Relaxed structures from a DFT study of Me-amd adsorbed on Ru(10-15) precovered with 17.7 Si per nm²

They can include metastable forms and reference structures, such as a clean host or a free molecule. Learned potentials proposed many of the starting structures, and made any amorphous part.

A slab (Ru100Si30), relaxed in rev-vdW-DF2 with the first 50 atoms held:
130
Lattice="14.2115 0 0 -6.4626 11.9131 0 0 0 25" pbc="T T F"
Ru 7.378 0.919 6
Ru 6.086 3.301 6
Ru 4.793 5.684 6
Ru 3.501 8.067 6
Ru 2.208 10.449 6
Ru 0.273 0.148 6.134
Ru -1.02 2.53 6.134
Ru -2.312 4.913 6.134
Ru -3.605 7.296 6.134
Ru -4.897 9.678 6.134
Ru 4.793 1.058 6.803
Ru 3.501 3.441 6.803
Ru 2.208 5.824 6.803
Ru 0.916 8.206 6.803
Ru -0.377 10.589 6.803
Ru 11.899 0.287 6.937
Ru 10.607 2.67 6.937
Ru 9.314 5.053 6.937
Ru 8.022 7.435 6.937
Ru 6.729 9.818 6.937
Ru 2.208 1.198 7.607
Ru 0.916 3.581 7.607
Ru -0.377 5.963 7.607
Ru -1.669 8.346 7.607
Ru -2.962 10.729 7.607
Ru 9.314 0.427 7.741
Ru 8.022 2.81 7.741
Ru 6.729 5.192 7.741
Ru 5.437 7.575 7.741
Ru 4.144 9.957 7.741
Ru -0.377 1.338 8.411
Ru -1.669 3.72 8.411
Ru -2.962 6.103 8.411
Ru -4.254 8.485 8.411
Ru -5.547 10.868 8.411
Ru 6.729 0.567 8.544
Ru 5.437 2.949 8.544
Ru 4.144 5.332 8.544
Ru 2.852 7.714 8.544
Ru 1.559 10.097 8.544
Ru 11.25 1.477 9.214
Ru 9.957 3.86 9.214
Ru 8.665 6.242 9.214
Ru 7.372 8.625 9.214
Ru 6.08 11.008 9.214
Ru 4.144 0.706 9.348
Ru 2.852 3.089 9.348
Ru 1.559 5.471 9.348
Ru 0.267 7.854 9.348
Ru -1.026 10.237 9.348
Ru 8.628 1.598 10.014
Ru 7.345 3.975 9.985
Ru 6.042 6.366 10.002
Ru 4.76 8.756 9.998
Ru 3.466 11.129 9.992
Ru 1.556 0.841 10.128
Ru 0.269 3.225 10.136
Ru -1.031 5.614 10.131
Ru -2.311 7.985 10.127
Ru -3.619 10.385 10.124
Ru 6.071 1.742 10.832
Ru 4.784 4.155 10.821
Ru 3.483 6.511 10.848
Ru 2.189 8.905 10.813
Ru 9.298 8.121 10.94
Ru 0.9 11.283 10.852
Ru 13.159 0.968 11
Ru 11.864 3.363 11.022
Ru 10.589 5.718 10.971
Ru 7.995 10.527 10.976
Ru 3.473 1.894 11.56
Ru 2.2 4.288 11.583
Ru 7.969 5.873 11.649
Ru 0.911 6.631 11.572
Ru 6.701 8.239 11.647
Ru -0.401 9.04 11.563
Ru -1.703 11.407 11.558
Ru 10.582 1.101 11.66
Ru 9.277 3.522 11.663
Ru 5.414 10.646 11.688
Ru 0.895 2.025 12.447
Ru -0.39 4.419 12.444
Ru -2.974 9.176 12.4
Ru -1.687 6.795 12.48
Ru -4.274 11.565 12.467
Ru 6.72 3.649 12.633
Ru 4.117 8.428 12.62
Ru 7.963 1.252 12.702
Ru 5.498 6.066 12.698
Ru 2.874 10.802 12.704
Ru 9.87 6.933 13.242
Ru 8.66 9.281 13.212
Ru 5.337 1.35 13.397
Ru 4.143 3.793 13.398
Ru 1.465 8.514 13.371
Ru 12.459 2.161 13.484
Ru 0.163 10.892 13.459
Ru 7.368 11.64 13.511
Si 9.94 2.352 13.594
Ru 11.147 4.518 13.622
Si 8.744 4.83 13.747
Ru 2.842 6.134 13.697
Si 6.229 9.44 13.655
Si 4.9 11.878 13.733
Si 2.877 1.606 13.924
Si 1.646 3.963 13.923
Si 0.294 6.337 13.914
Si 7.5 7.158 13.862
Si -2.269 11.127 13.942
Si -1.048 8.747 13.954
Si 6.33 4.9 14.719
Si 4.688 7.363 14.707
Si -3.631 8.762 14.742
Si 0.261 1.822 14.785
Si 6.857 2.47 14.801
Si -0.744 4.056 14.801
Si -2.483 6.626 14.788
Si 3.209 9.423 14.769
Si -4.677 10.919 14.812
Si 2.018 11.646 14.764
Si 4.38 2.417 15.594
Si 11.225 2.812 15.586
Si 4.054 4.93 15.626
Si 0.703 9.581 15.612
Si 1.679 7.181 15.676
Si 5.984 10.817 15.701
Si 8.952 1.799 15.794
Si 6.537 8.327 15.886
Si 0.28 0.028 16.288
Si -2.181 4.954 16.45

A slab (Ru100Si30), relaxed in rev-vdW-DF2 with the first 50 atoms held:
130
Lattice="14.2115 0 0 -6.4626 11.9131 0 0 0 25" pbc="T T F"
Ru 7.378 0.919 6
Ru 6.086 3.301 6
Ru 4.793 5.684 6
Ru 3.501 8.067 6
Ru 2.208 10.449 6
Ru 0.273 0.148 6.134
Ru -1.02 2.53 6.134
Ru -2.312 4.913 6.134
Ru -3.605 7.296 6.134
Ru -4.897 9.678 6.134
Ru 4.793 1.058 6.803
Ru 3.501 3.441 6.803
Ru 2.208 5.824 6.803
Ru 0.916 8.206 6.803
Ru -0.377 10.589 6.803
Ru 11.899 0.287 6.937
Ru 10.607 2.67 6.937
Ru 9.314 5.053 6.937
Ru 8.022 7.435 6.937
Ru 6.729 9.818 6.937
Ru 2.208 1.198 7.607
Ru 0.916 3.581 7.607
Ru -0.377 5.963 7.607
Ru -1.669 8.346 7.607
Ru -2.962 10.729 7.607
Ru 9.314 0.427 7.741
Ru 8.022 2.81 7.741
Ru 6.729 5.192 7.741
Ru 5.437 7.575 7.741
Ru 4.144 9.957 7.741
Ru -0.377 1.338 8.411
Ru -1.669 3.72 8.411
Ru -2.962 6.103 8.411
Ru -4.254 8.485 8.411
Ru -5.547 10.868 8.411
Ru 6.729 0.567 8.544
Ru 5.437 2.949 8.544
Ru 4.144 5.332 8.544
Ru 2.852 7.714 8.544
Ru 1.559 10.097 8.544
Ru 11.25 1.477 9.214
Ru 9.957 3.86 9.214
Ru 8.665 6.242 9.214
Ru 7.372 8.625 9.214
Ru 6.08 11.008 9.214
Ru 4.144 0.706 9.348
Ru 2.852 3.089 9.348
Ru 1.559 5.471 9.348
Ru 0.267 7.854 9.348
Ru -1.026 10.237 9.348
Ru 8.63 1.6 10.021
Ru 7.348 3.974 9.99
Ru 6.044 6.364 9.984
Ru 4.749 8.756 10.013
Ru 3.468 11.131 10.004
Ru 1.555 0.843 10.146
Ru 0.272 3.225 10.143
Ru -1.033 5.606 10.139
Ru -2.31 7.988 10.123
Ru -3.619 10.387 10.136
Ru 6.085 1.745 10.829
Ru 4.786 4.14 10.828
Ru 3.491 6.526 10.833
Ru 2.208 8.901 10.836
Ru 9.296 8.129 10.934
Ru 0.897 11.292 10.85
Ru 13.183 0.952 10.985
Ru 11.871 3.374 10.965
Ru 10.594 5.732 10.957
Ru 7.989 10.516 10.975
Ru 3.484 1.903 11.574
Ru 2.203 4.277 11.585
Ru 7.979 5.871 11.633
Ru 0.89 6.645 11.561
Ru 6.683 8.239 11.643
Ru -0.386 9.04 11.559
Ru -1.697 11.418 11.566
Ru 10.557 1.109 11.661
Ru 9.273 3.497 11.68
Ru 5.407 10.646 11.699
Ru -2.967 9.18 12.42
Ru 0.91 2.03 12.492
Ru -0.4 4.409 12.487
Ru -1.692 6.801 12.491
Ru -4.273 11.563 12.521
Ru 6.719 3.653 12.637
Ru 8.009 1.293 12.734
Ru 5.46 6.028 12.67
Ru 4.141 8.388 12.67
Ru 2.875 10.809 12.716
Ru 12.453 2.142 13.235
Ru 9.904 6.939 13.202
Ru 8.601 9.24 13.24
Ru 5.363 1.373 13.39
Ru 4.108 3.787 13.429
Ru 11.162 4.544 13.38
Ru 2.805 6.16 13.436
Ru 1.49 8.502 13.403
Ru 0.157 10.876 13.47
Ru 7.304 11.655 13.521
Si 11.299 0.032 13.745
Si 8.771 4.831 13.735
Si 7.514 7.113 13.746
Si 6.219 9.445 13.703
Si 10.074 2.41 13.779
Si 2.878 1.564 13.931
Si 1.579 3.945 13.939
Si 0.229 6.282 13.903
Si -0.999 8.698 13.939
Si -2.349 11.046 13.944
Si 0.124 1.842 14.785
Si -1.071 3.924 14.823
Si 6.492 4.972 14.767
Si -2.487 6.645 14.844
Si -3.673 8.782 14.756
Si 3.131 9.514 14.751
Si -4.885 10.904 14.814
Si 1.945 11.695 14.774
Si 6.763 2.554 14.863
Si 4.637 6.519 14.922
Si 4.326 2.413 15.644
Si 1.575 6.996 15.641
Si -0.912 11.88 15.628
Si 3.1 4.743 15.68
Si 0.734 9.564 15.678
Si 5.92 11.124 15.7
Si 8.87 1.861 15.759
Si 5.12 8.799 15.774
Si 11.374 4.719 16.106
Si 0.272 0.142 16.401

A slab (Ru100Si30), relaxed in rev-vdW-DF2 with the first 50 atoms held:
130
Lattice="14.2115 0 0 -6.4626 11.9131 0 0 0 25" pbc="T T F"
Ru 7.378 0.919 6
Ru 6.086 3.301 6
Ru 4.793 5.684 6
Ru 3.501 8.067 6
Ru 2.208 10.449 6
Ru 0.273 0.148 6.134
Ru -1.02 2.53 6.134
Ru -2.312 4.913 6.134
Ru -3.605 7.296 6.134
Ru -4.897 9.678 6.134
Ru 4.793 1.058 6.803
Ru 3.501 3.441 6.803
Ru 2.208 5.824 6.803
Ru 0.916 8.206 6.803
Ru -0.377 10.589 6.803
Ru 11.899 0.287 6.937
Ru 10.607 2.67 6.937
Ru 9.314 5.053 6.937
Ru 8.022 7.435 6.937
Ru 6.729 9.818 6.937
Ru 2.208 1.198 7.607
Ru 0.916 3.581 7.607
Ru -0.377 5.963 7.607
Ru -1.669 8.346 7.607
Ru -2.962 10.729 7.607
Ru 9.314 0.427 7.741
Ru 8.022 2.81 7.741
Ru 6.729 5.192 7.741
Ru 5.437 7.575 7.741
Ru 4.144 9.957 7.741
Ru -0.377 1.338 8.411
Ru -1.669 3.72 8.411
Ru -2.962 6.103 8.411
Ru -4.254 8.485 8.411
Ru -5.547 10.868 8.411
Ru 6.729 0.567 8.544
Ru 5.437 2.949 8.544
Ru 4.144 5.332 8.544
Ru 2.852 7.714 8.544
Ru 1.559 10.097 8.544
Ru 11.25 1.477 9.214
Ru 9.957 3.86 9.214
Ru 8.665 6.242 9.214
Ru 7.372 8.625 9.214
Ru 6.08 11.008 9.214
Ru 4.144 0.706 9.348
Ru 2.852 3.089 9.348
Ru 1.559 5.471 9.348
Ru 0.267 7.854 9.348
Ru -1.026 10.237 9.348
Ru 8.628 1.602 10.003
Ru 7.339 3.979 9.992
Ru 6.048 6.37 10
Ru 4.754 8.74 9.996
Ru 3.468 11.133 9.973
Ru 1.571 0.843 10.128
Ru 0.265 3.237 10.124
Ru -1.032 5.606 10.127
Ru -2.324 7.996 10.129
Ru -3.617 10.381 10.14
Ru 6.071 1.763 10.835
Ru 4.767 4.128 10.849
Ru 3.5 6.525 10.814
Ru 2.193 8.884 10.822
Ru 0.892 11.285 10.846
Ru 13.157 0.982 10.97
Ru 11.869 3.357 11.017
Ru 10.608 5.706 10.963
Ru 9.276 8.158 10.965
Ru 7.999 10.483 10.991
Ru 0.895 6.643 11.544
Ru 3.493 1.908 11.592
Ru 2.209 4.277 11.58
Ru 7.99 5.853 11.65
Ru -0.416 9.053 11.571
Ru 5.39 10.641 11.635
Ru -1.681 11.417 11.574
Ru 10.587 1.093 11.651
Ru 9.272 3.518 11.667
Ru 6.69 8.262 11.684
Ru 0.885 2.033 12.4
Ru -1.673 6.793 12.439
Ru -0.4 4.406 12.474
Ru -2.978 9.188 12.46
Ru 2.856 10.782 12.548
Ru -4.298 11.561 12.5
Ru 7.967 1.225 12.671
Ru 6.766 3.673 12.686
Ru 5.435 6.058 12.658
Ru 4.139 8.472 12.804
Ru 9.952 6.918 13.183
Ru 1.477 8.529 13.346
Ru 7.268 11.654 13.285
Ru 5.383 1.377 13.44
Ru 2.812 6.17 13.399
Ru 12.496 2.14 13.523
Ru 11.181 4.499 13.495
Ru 8.586 9.234 13.51
Ru 0.269 10.907 13.524
Si 9.962 2.311 13.582
Si 7.509 7.027 13.672
Si 4.84 11.873 13.715
Si 8.788 4.834 13.829
Si 6.133 9.555 13.765
Si 2.839 1.594 13.921
Ru 4.01 3.718 13.885
Si 1.638 3.987 13.938
Si 0.274 6.367 13.88
Si -0.967 8.77 13.93
Si -2.361 11.094 13.908
Si 7.183 2.468 14.714
Si 6.002 4.845 14.701
Si -2.4 6.537 14.742
Si 4.717 7.2 14.744
Si 0.338 1.6 14.75
Si -3.5 8.637 14.781
Si -5.104 11.343 14.809
Si 2.307 11.487 14.782
Si -0.587 3.895 14.863
Si 3.082 9.212 14.982
Si 11.239 2.884 15.508
Si 1.706 7.141 15.591
Si -0.926 11.777 15.586
Si 3.452 5.369 15.716
Si 7.197 8.369 15.695
Si 9.146 1.687 15.849
Si 5.034 2.345 15.762
Si 7.806 5.857 15.912
Si -5.004 9.563 16.334
Si -2.058 4.9 16.439

A slab (Ru100Si30), relaxed in rev-vdW-DF2 with the first 50 atoms held:
130
Lattice="14.2115 0 0 -6.4626 11.9131 0 0 0 25" pbc="T T F"
Ru 7.378 0.919 6
Ru 6.086 3.301 6
Ru 4.793 5.684 6
Ru 3.501 8.067 6
Ru 2.208 10.449 6
Ru 0.273 0.148 6.134
Ru -1.02 2.53 6.134
Ru -2.312 4.913 6.134
Ru -3.605 7.296 6.134
Ru -4.897 9.678 6.134
Ru 4.793 1.058 6.803
Ru 3.501 3.441 6.803
Ru 2.208 5.824 6.803
Ru 0.916 8.206 6.803
Ru -0.377 10.589 6.803
Ru 11.899 0.287 6.937
Ru 10.607 2.67 6.937
Ru 9.314 5.053 6.937
Ru 8.022 7.435 6.937
Ru 6.729 9.818 6.937
Ru 2.208 1.198 7.607
Ru 0.916 3.581 7.607
Ru -0.377 5.963 7.607
Ru -1.669 8.346 7.607
Ru -2.962 10.729 7.607
Ru 9.314 0.427 7.741
Ru 8.022 2.81 7.741
Ru 6.729 5.192 7.741
Ru 5.437 7.575 7.741
Ru 4.144 9.957 7.741
Ru -0.377 1.338 8.411
Ru -1.669 3.72 8.411
Ru -2.962 6.103 8.411
Ru -4.254 8.485 8.411
Ru -5.547 10.868 8.411
Ru 6.729 0.567 8.544
Ru 5.437 2.949 8.544
Ru 4.144 5.332 8.544
Ru 2.852 7.714 8.544
Ru 1.559 10.097 8.544
Ru 11.25 1.477 9.214
Ru 9.957 3.86 9.214
Ru 8.665 6.242 9.214
Ru 7.372 8.625 9.214
Ru 6.08 11.008 9.214
Ru 4.144 0.706 9.348
Ru 2.852 3.089 9.348
Ru 1.559 5.471 9.348
Ru 0.267 7.854 9.348
Ru -1.026 10.237 9.348
Ru 8.629 1.599 10.014
Ru 7.346 3.979 9.99
Ru 6.048 6.36 9.982
Ru 4.745 8.759 9.997
Ru 3.473 11.131 10.001
Ru 1.562 0.838 10.135
Ru 0.274 3.23 10.133
Ru -1.03 5.613 10.134
Ru -2.309 7.989 10.126
Ru -3.618 10.383 10.137
Ru 6.091 1.76 10.839
Ru 4.774 4.128 10.843
Ru 3.493 6.523 10.826
Ru 2.196 8.902 10.83
Ru 0.901 11.288 10.843
Ru 9.293 8.12 10.946
Ru 13.182 0.951 10.977
Ru 11.873 3.376 10.964
Ru 10.589 5.736 10.965
Ru 7.99 10.516 10.975
Ru 3.488 1.885 11.574
Ru 2.197 4.287 11.584
Ru 7.978 5.874 11.637
Ru 0.898 6.652 11.573
Ru 6.672 8.251 11.642
Ru -0.383 9.041 11.572
Ru -1.693 11.418 11.575
Ru 10.563 1.115 11.659
Ru 9.283 3.486 11.673
Ru 5.413 10.642 11.703
Ru 0.906 2.022 12.436
Ru -2.98 9.167 12.424
Ru -0.396 4.413 12.461
Ru -1.698 6.8 12.491
Ru -4.272 11.565 12.515
Ru 5.473 6.029 12.643
Ru 8.015 1.277 12.697
Ru 6.751 3.662 12.693
Ru 4.144 8.402 12.652
Ru 2.877 10.815 12.709
Ru 12.49 2.162 13.229
Ru 8.567 9.244 13.244
Ru 9.868 6.921 13.263
Ru 5.4 1.376 13.404
Ru 11.179 4.544 13.362
Ru 4.046 3.759 13.51
Ru 2.823 6.163 13.473
Ru 1.496 8.511 13.452
Ru 0.181 10.891 13.458
Ru 7.316 11.676 13.489
Si 11.304 0.06 13.721
Si 8.759 4.773 13.692
Si 7.472 7.108 13.747
Si 10.102 2.411 13.787
Si 6.192 9.467 13.767
Si 2.884 1.566 13.941
Si 1.592 3.932 13.935
Si 0.245 6.271 13.902
Si -0.993 8.7 13.941
Si -2.349 11.03 13.928
Si 4.778 7.059 14.67
Si 3.217 9.536 14.734
Si 0.205 1.885 14.762
Si 6.969 2.501 14.813
Si -1.019 3.947 14.809
Si 5.9 4.742 14.774
Si -2.469 6.656 14.846
Si -3.691 8.786 14.759
Si -4.893 10.912 14.8
Si 1.981 11.724 14.772
Si -0.939 11.819 15.632
Si 4.452 2.348 15.658
Si 3.514 5.088 15.683
Si 1.578 6.99 15.655
Si 0.793 9.63 15.677
Si 5.952 11.22 15.671
Si 9.009 1.854 15.844
Si 11.395 4.705 16.076
Si 5.115 8.993 16.089
Si 0.319 0.192 16.393

A slab (Ru100Si30), relaxed in rev-vdW-DF2 with the first 50 atoms held:
130
Lattice="14.2115 0 0 -6.4626 11.9131 0 0 0 25" pbc="T T F"
Ru 7.378 0.919 6
Ru 6.086 3.301 6
Ru 4.793 5.684 6
Ru 3.501 8.067 6
Ru 2.208 10.449 6
Ru 0.273 0.148 6.134
Ru -1.02 2.53 6.134
Ru -2.312 4.913 6.134
Ru -3.605 7.296 6.134
Ru -4.897 9.678 6.134
Ru 4.793 1.058 6.803
Ru 3.501 3.441 6.803
Ru 2.208 5.824 6.803
Ru 0.916 8.206 6.803
Ru -0.377 10.589 6.803
Ru 11.899 0.287 6.937
Ru 10.607 2.67 6.937
Ru 9.314 5.053 6.937
Ru 8.022 7.435 6.937
Ru 6.729 9.818 6.937
Ru 2.208 1.198 7.607
Ru 0.916 3.581 7.607
Ru -0.377 5.963 7.607
Ru -1.669 8.346 7.607
Ru -2.962 10.729 7.607
Ru 9.314 0.427 7.741
Ru 8.022 2.81 7.741
Ru 6.729 5.192 7.741
Ru 5.437 7.575 7.741
Ru 4.144 9.957 7.741
Ru -0.377 1.338 8.411
Ru -1.669 3.72 8.411
Ru -2.962 6.103 8.411
Ru -4.254 8.485 8.411
Ru -5.547 10.868 8.411
Ru 6.729 0.567 8.544
Ru 5.437 2.949 8.544
Ru 4.144 5.332 8.544
Ru 2.852 7.714 8.544
Ru 1.559 10.097 8.544
Ru 11.25 1.477 9.214
Ru 9.957 3.86 9.214
Ru 8.665 6.242 9.214
Ru 7.372 8.625 9.214
Ru 6.08 11.008 9.214
Ru 4.144 0.706 9.348
Ru 2.852 3.089 9.348
Ru 1.559 5.471 9.348
Ru 0.267 7.854 9.348
Ru -1.026 10.237 9.348
Ru 8.63 1.599 10.023
Ru 7.351 3.978 9.993
Ru 6.042 6.363 9.997
Ru 4.757 8.757 9.995
Ru 3.467 11.132 9.999
Ru 1.556 0.841 10.136
Ru 0.276 3.229 10.139
Ru -1.027 5.612 10.136
Ru -2.312 7.987 10.128
Ru -3.617 10.384 10.136
Ru 6.091 1.749 10.835
Ru 4.784 4.149 10.825
Ru 3.481 6.511 10.844
Ru 2.189 8.909 10.81
Ru 0.901 11.293 10.846
Ru 9.303 8.121 10.939
Ru 13.177 0.957 10.982
Ru 11.872 3.371 10.97
Ru 10.585 5.732 10.963
Ru 7.994 10.527 10.966
Ru 3.483 1.891 11.562
Ru 2.21 4.289 11.588
Ru 7.966 5.877 11.648
Ru 0.908 6.633 11.577
Ru 6.697 8.235 11.642
Ru -0.399 9.041 11.56
Ru -1.689 11.417 11.568
Ru 10.561 1.108 11.663
Ru 9.286 3.491 11.677
Ru 5.406 10.651 11.689
Ru -2.966 9.173 12.426
Ru 0.899 2.025 12.457
Ru -0.401 4.415 12.464
Ru -1.694 6.796 12.492
Ru -4.268 11.57 12.514
Ru 4.116 8.428 12.621
Ru 8.019 1.283 12.747
Ru 6.735 3.653 12.654
Ru 5.487 6.066 12.688
Ru 2.876 10.803 12.705
Ru 9.854 6.928 13.249
Ru 8.621 9.264 13.192
Ru 12.466 2.142 13.257
Ru 5.369 1.368 13.394
Ru 4.126 3.786 13.418
Ru 11.168 4.541 13.379
Ru 1.477 8.513 13.357
Ru 0.18 10.884 13.467
Ru 7.324 11.65 13.491
Si 8.752 4.791 13.72
Ru 2.812 6.128 13.676
Si 6.205 9.433 13.659
Si 11.327 0.007 13.761
Si 10.089 2.398 13.784
Si 2.858 1.597 13.914
Si 1.599 3.949 13.92
Si 0.269 6.296 13.931
Si 7.478 7.141 13.872
Si -2.343 11.056 13.936
Si -1.016 8.694 13.951
Si 6.144 4.855 14.717
Si 4.667 7.33 14.696
Si 0.151 1.87 14.772
Si 6.866 2.476 14.827
Si -1.018 3.961 14.811
Si -2.485 6.624 14.832
Si -3.688 8.766 14.757
Si 3.204 9.431 14.77
Si -4.844 10.899 14.808
Si 2.002 11.655 14.774
Si 4.291 2.367 15.64
Si 0.701 9.557 15.645
Si -0.896 11.89 15.618
Si 3.884 4.922 15.661
Si 1.641 7.142 15.674
Si 5.933 10.824 15.691
Si 8.937 1.814 15.796
Si 6.495 8.314 15.895
Si 11.405 4.699 16.101
Si 0.193 0.078 16.295

A slab (Ru100Si30), relaxed in rev-vdW-DF2 with the first 50 atoms held:
130
Lattice="14.2115 0 0 -6.4626 11.9131 0 0 0 25" pbc="T T F"
Ru 7.378 0.919 6
Ru 6.086 3.301 6
Ru 4.793 5.684 6
Ru 3.501 8.067 6
Ru 2.208 10.449 6
Ru 0.273 0.148 6.134
Ru -1.02 2.53 6.134
Ru -2.312 4.913 6.134
Ru -3.605 7.296 6.134
Ru -4.897 9.678 6.134
Ru 4.793 1.058 6.803
Ru 3.501 3.441 6.803
Ru 2.208 5.824 6.803
Ru 0.916 8.206 6.803
Ru -0.377 10.589 6.803
Ru 11.899 0.287 6.937
Ru 10.607 2.67 6.937
Ru 9.314 5.053 6.937
Ru 8.022 7.435 6.937
Ru 6.729 9.818 6.937
Ru 2.208 1.198 7.607
Ru 0.916 3.581 7.607
Ru -0.377 5.963 7.607
Ru -1.669 8.346 7.607
Ru -2.962 10.729 7.607
Ru 9.314 0.427 7.741
Ru 8.022 2.81 7.741
Ru 6.729 5.192 7.741
Ru 5.437 7.575 7.741
Ru 4.144 9.957 7.741
Ru -0.377 1.338 8.411
Ru -1.669 3.72 8.411
Ru -2.962 6.103 8.411
Ru -4.254 8.485 8.411
Ru -5.547 10.868 8.411
Ru 6.729 0.567 8.544
Ru 5.437 2.949 8.544
Ru 4.144 5.332 8.544
Ru 2.852 7.714 8.544
Ru 1.559 10.097 8.544
Ru 11.25 1.477 9.214
Ru 9.957 3.86 9.214
Ru 8.665 6.242 9.214
Ru 7.372 8.625 9.214
Ru 6.08 11.008 9.214
Ru 4.144 0.706 9.348
Ru 2.852 3.089 9.348
Ru 1.559 5.471 9.348
Ru 0.267 7.854 9.348
Ru -1.026 10.237 9.348
Ru 8.628 1.597 10.003
Ru 7.341 3.982 9.985
Ru 6.045 6.37 9.999
Ru 4.757 8.746 10.003
Ru 3.462 11.132 9.98
Ru 1.567 0.845 10.121
Ru 0.267 3.238 10.125
Ru -1.036 5.605 10.128
Ru -2.325 7.99 10.13
Ru -3.611 10.377 10.133
Ru 6.076 1.757 10.834
Ru 3.506 6.521 10.822
Ru 2.191 8.885 10.822
Ru 0.885 11.281 10.836
Ru 4.77 4.132 10.864
Ru 13.162 0.994 10.973
Ru 11.87 3.353 11.019
Ru 10.595 5.714 10.978
Ru 9.276 8.143 10.988
Ru 8.009 10.483 10.976
Ru 3.497 1.906 11.577
Ru 2.208 4.288 11.578
Ru 7.98 5.876 11.637
Ru 0.894 6.637 11.551
Ru -0.422 9.043 11.571
Ru 5.391 10.667 11.639
Ru -1.684 11.416 11.573
Ru 10.586 1.089 11.656
Ru 9.277 3.503 11.658
Ru 6.709 8.252 11.679
Ru 0.898 2.041 12.405
Ru -1.684 6.79 12.449
Ru -0.4 4.411 12.467
Ru -2.989 9.174 12.457
Ru -4.273 11.562 12.455
Ru 2.837 10.778 12.574
Ru 7.965 1.224 12.672
Ru 6.751 3.665 12.662
Ru 5.476 6.054 12.696
Ru 4.132 8.447 12.761
Ru 9.885 6.898 13.266
Ru 7.372 11.716 13.267
Ru 5.383 1.381 13.446
Ru 2.844 6.175 13.405
Ru 1.47 8.515 13.354
Ru 12.499 2.134 13.52
Ru 11.188 4.499 13.546
Ru 8.578 9.288 13.5
Ru 0.212 10.887 13.503
Si 9.971 2.314 13.59
Si 6.121 9.608 13.636
Si 8.765 4.777 13.699
Si 4.813 11.844 13.739
Ru 4.052 3.75 13.788
Si 7.494 7.068 13.778
Si 2.873 1.609 13.901
Si 1.663 3.965 13.931
Si 0.291 6.348 13.896
Si -0.973 8.739 13.935
Si -2.362 11.07 13.922
Si 7.166 2.503 14.726
Si 0.335 1.612 14.797
Si -0.579 3.904 14.845
Si 6.066 4.813 14.787
Si -2.403 6.563 14.755
Si 4.822 7.266 14.76
Si -3.542 8.661 14.784
Si -4.983 11.415 14.807
Si 2.155 11.53 14.758
Si 3.117 9.302 14.902
Si 11.257 2.862 15.529
Si 1.765 7.146 15.571
Si 6.179 11.197 15.608
Si -0.913 11.811 15.591
Si 3.597 5.399 15.71
Si 7.036 8.653 15.655
Si 9.123 1.702 15.84
Si 4.981 2.413 15.757
Si -5.049 9.62 16.329
Si -2.039 4.897 16.426
